First-principles data

compound	space group	functional	ΔEf [eV atom⁻¹]
Lu₄P₄Pt₃	P-43m	r2SCAN+rVV10	-1.11
Mg3HgTe4	I-42m	r2SCAN+rVV10	-0.80